r2SCAN+SOC gives Ru2ScP2(100) surface (I4/mmm) (4.0 Å film) a surface energy of 2.02 J/m2.
r2SCAN+SOC gives germanium at the antimony position (GeSb) in Pd2ZrSb (P63/mmc) (1 in 8) a density of states within about 0.4 eV of the Fermi level of 0.510 states/eV per atom.
GGA-PBEsol gives the neutral mercury vacancy (VHg) in HgEu (Pm-3m) (32-atom cell) a spin polarisation near the Fermi level of 79.97 %, a net spin moment of the cell of 112.7 μB and a largest spin moment on one atom of 6.874 μB.
WC gives Cu4As(110) surface (I4/m) (12.3 Å film) (remark: doubtful: it includes the strain energy of another functional's geometry) a surface energy of 1.52 J/m2.
rVV10 predicts that a neutral molybdenum-on-tellurium antisite defect (MoTe) (site 1 of 3) in Mo4SSe4Te3 (Cm) (24-atom cell, from the pure elements) has a defect formation energy of 3.78 eV.
r²SCAN predicts that the (010) surface of Ti5WGe2Si2 (Cmmm) (8.7 Å film) has a mean distance to the nearest neighbour of 2.604 Å, a distance between the film's outermost nuclei of 6.905 Å and a shortest distance between two atoms of 2.562 Å.
Experiment gives SnTi2 (P63/mmc) a = 4.65 Å (hP6). r²SCAN predicts that SnTi2 (P63/mmc) has a lattice constant a of 4.730 Å and a lattice constant c of 5.621 Å.
mBEEF predicts that hexagonal vanadium diboride(10-11) surface (11.7 Å film) has a density of states within about 0.2 eV of the Fermi level of 0.349 states/eV per atom.
r²SCAN gives Sn4AgNi2 (C2/m) a volume of 19.8 Å³/atom.
HSE06 gives the neutral arsenic vacancy (VAs) in Ba5As2 (P-1) (28-atom cell, As-rich) (remark: doubtful: it includes the strain energy of another functional's geometry) a defect formation energy of 3.40 eV.
SevenNet-l3i5 (machine-learned potential) predicts that Mo2TiZr2HfO12 (P1) has a transverse speed of sound in a polycrystal of 3.118 km/s and an elastic Debye temperature of 462.7 K.
HSE06 predicts that In5P4Sb (Imm2) has a volume of 27.3 Å³/atom.
vdW-DF-cx gives a (001) film of Ni3Rh2 (about 13 Å thick ({110} on the underlying cubic axes), with Cu for the outermost Ni) a net moment of 0.16 μB/atom.
r2SCAN+SOC gives IrCr(11-20) surface (P-6m2) (4.0 Å film) a theoretical band gap of 0.00 eV.
HSE06 predicts that a neutral palladium-on-gold antisite defect (PdAu) in AuPd3Mg4 (R-3m) (32-atom cell, from the pure elements) (remark: doubtful: it includes the strain energy of another functional's geometry) has a defect formation energy of -0.58 eV.
TASK predicts that SrCu2AsSb (P4/nmm) has a density of states within about 0.4 eV of the Fermi level of 0.327 states/eV per atom.